Calculated properties

Calculations on AgBi<sub>2</sub>VO<sub>6</sub> in R3 with r²SCAN yield an electrons per atom (filled shells, V 3d) of 2.9, a band centre from the valence band top (filled shells, V 3d) of -4.03 eV, an electrons per atom (filled shells, O 2p) of 4.9 and a band centre from the valence band top (filled shells, O 2p) of -3.26 eV.

Calculations on HfCuAu in P4/mmm with r²SCAN yield an electrons per atom (filled shells, Hf 5d) of 3.2, a band centre from the Fermi level (filled shells, Hf 5d) of -3.15 eV, an electrons per atom (filled shells, Cu 3d) of 9.7, a band centre from the Fermi level (filled shells, Cu 3d) of -3.68 eV, an electrons per atom (filled shells, Au 5d) of 9.5 and a band centre from the Fermi level (filled shells, Au 5d) of -5.96 eV.

With r²SCAN, we obtain for V<sub>3</sub>C<sub>2</sub> in P2<sub>1</sub>/m an electrons per atom (filled shells, V 3d) of 3.9, a band centre from the Fermi level (filled shells, V 3d) of -2.83 eV, an electrons per atom (filled shells, C 2p) of 3.3 and a band centre from the Fermi level (filled shells, C 2p) of -4.67 eV.

Calculations on C<sub>11</sub>H<sub>10</sub>F<sub>3</sub>IN<sub>2</sub>O<sub>3</sub>S in P-1 with r2SCAN+rVV10 yield an electrons per atom (filled shells, N 2p) of 3.4, a band centre from the valence band top (filled shells, N 2p) of -4.90 eV, an electrons per atom (filled shells, S 3p) of 1.4, a band centre from the valence band top (filled shells, S 3p) of -5.88 eV, an electrons per atom (filled shells, I 5p) of 4.6 and a band centre from the valence band top (filled shells, I 5p) of -1.02 eV.

With r²SCAN, we obtain for TiAgAuIn in I-4m2 an electrons per atom (filled shells, In 5s) of 1.3, a band centre from the Fermi level (filled shells, In 5s) of -6.87 eV, an electrons per atom (filled shells, In 5p) of 2.8 and a band centre from the Fermi level (filled shells, In 5p) of -3.64 eV.

With r²SCAN, we obtain for YPd14Sb in P4/mmm an electrons per atom (filled shells, Sb 5p) of 3.1 and a band centre from the Fermi level (filled shells, Sb 5p) of -4.78 eV.

With r²SCAN, we obtain for Ce3Cr2N6 in I4/mmm an electrons per atom (filled shells, N 2p) of 3.9 and a band centre from the Fermi level (filled shells, N 2p) of -3.64 eV.

Calculations on Ba<sub>4</sub>Rh<sub>2</sub>In<sub>3</sub> in C2/m with r²SCAN yield an electrons per atom (filled shells, Ba 5p) of 5.9, a band centre from the Fermi level (filled shells, Ba 5p) of -14.15 eV, an electrons per atom (filled shells, Rh 4d) of 8.7, a band centre from the Fermi level (filled shells, Rh 4d) of -1.95 eV, an electrons per atom (filled shells, In 5s) of 1.5 and a band centre from the Fermi level (filled shells, In 5s) of -5.40 eV.

With r²SCAN, we obtain for CaLaPuN<sub>3</sub> in P2<sub>1</sub>/m an electrons per atom (filled shells, La 5d) of 1.5, a band centre from the valence band top (filled shells, La 5d) of -2.28 eV, an electrons per atom (filled shells, La 4f) of 0.2, a band centre from the valence band top (filled shells, La 4f) of -1.78 eV, an electrons per atom (filled shells, Pu 6d) of 1.7 and a band centre from the valence band top (filled shells, Pu 6d) of -2.80 eV.

Calculations on lutetium niobate in P2/c with r²SCAN yield an electrons per atom (filled shells, Lu 5d) of 1.1, a band centre from the valence band top (filled shells, Lu 5d) of -3.07 eV, an electrons per atom (filled shells, Lu 4f) of 14, a band centre from the valence band top (filled shells, Lu 4f) of -1.72 eV, an electrons per atom (filled shells, Nb 4d) of 2.5 and a band centre from the valence band top (filled shells, Nb 4d) of -3.68 eV.

Calculations on Rb<sub>3</sub>ZnBr<sub>5</sub> in Pnma with r2SCAN+rVV10 yield an electrons per atom (filled shells, Rb 4p) of 6.0, a band centre from the valence band top (filled shells, Rb 4p) of -9.22 eV, an electrons per atom (filled shells, Zn 3d) of 10, a band centre from the valence band top (filled shells, Zn 3d) of -5.53 eV, an electrons per atom (filled shells, Br 4p) of 5.7 and a band centre from the valence band top (filled shells, Br 4p) of -1.14 eV.

With r²SCAN, we obtain for CaRuF<sub>6</sub> in P312 an electrons per atom (filled shells, Ru 4d) of 5.5, a band centre from the valence band top (filled shells, Ru 4d) of -4.08 eV, an electrons per atom (filled shells, F 2p) of 5.6 and a band centre from the valence band top (filled shells, F 2p) of -4.80 eV.

Calculations on Sc6SbAs2S3 in C2/m with r²SCAN yield an electrons per atom (filled shells, As 4s) of 1.6, a band centre from the Fermi level (filled shells, As 4s) of -11.59 eV, an electrons per atom (filled shells, As 4p) of 4.1, a band centre from the Fermi level (filled shells, As 4p) of -3.41 eV, an electrons per atom (filled shells, S 3p) of 4.8 and a band centre from the Fermi level (filled shells, S 3p) of -5.39 eV.

With r²SCAN, we obtain for VPd<sub>6</sub>Sn in P4/mmm an electrons per atom (filled shells, Sn 5p) of 2.4 and a band centre from the Fermi level (filled shells, Sn 5p) of -4.45 eV.

With r²SCAN, we obtain for Zr<sub>3</sub>PdPt<sub>2</sub>ZnIn<sub>2</sub> in Amm2 an electrons per atom (filled shells, Zn 3d) of 9.9, a band centre from the Fermi level (filled shells, Zn 3d) of -7.24 eV, an electrons per atom (filled shells, In 5s) of 1.1, a band centre from the Fermi level (filled shells, In 5s) of -6.28 eV, an electrons per atom (filled shells, In 5p) of 2.5 and a band centre from the Fermi level (filled shells, In 5p) of -2.92 eV.

Calculations on lead oxalate in P-1 with r2SCAN+rVV10 yield an electrons per atom (filled shells, Pb 6s) of 1.9, a band centre from the valence band top (filled shells, Pb 6s) of -5.34 eV, an electrons per atom (filled shells, Pb 6p) of 0.9, a band centre from the valence band top (filled shells, Pb 6p) of -3.94 eV, an electrons per atom (filled shells, C 2p) of 1.9 and a band centre from the valence band top (filled shells, C 2p) of -6.81 eV.